rVV10 predicts that Bi2OS2 (P4/nmm) (ε_biax = +2% in the (001) plane) has an energy relative to the unstrained cell of 8.953 meV/atom and a mean in-plane stress, positive in tension of 3.070 GPa. rVV10 predicts that BrCu2I5Te (P1) has a calculated band gap of 0.83 eV. HSE06 gives Ag2Ga2Se3Te (C2) (remark: without LO-TO splitting) a highest zone-center phonon of 236 cm-1. r2SCAN gives PSr2 (I41/amd) (remark: doubtful) a resistivity at 300 K of 326.1 μΩ cm. PET-OMat-S (machine-learned potential) predicts that Co2AlSi2 (P-3m1) (-0.75% biaxial strain in the (10-10) plane) has an energy relative to the unstrained cell of 1.711 meV/atom and a mean in-plane stress, positive in tension of -2.902 GPa. r2SCAN predicts that AsMg2N3 (Cmc21) has a hole mass (harmonic mean over directions) of 1.310 m_e, a shear modulus (Hill average) of 77.89 GPa, a Young's modulus (Hill average) of 198.1 GPa, a Poisson's ratio (Hill average) of 0.271 and a longitudinal speed of sound in a polycrystal of 8.054 km/s. TM gives FeMn4 (I4/m) (remark: not the ground state; doubtful) a volume of 10.4 Å³/atom. PBEsol predicts that IrNi (Pm-3m) (remark: without LO-TO splitting) has a highest zone-center phonon of 242 cm-1.